DFT results

| compound | space group | functional | remark | result |
|---|---|---|---|---|
| MgSnN2 | Cm | DFT (PBEsol) | doubtful | hole mass (harmonic mean over directions) 1.425 m_e |
| monoclinic RuMnAs4 | P2/m | MS-PBEl | - | magnetic moment 0.35 μB per atom |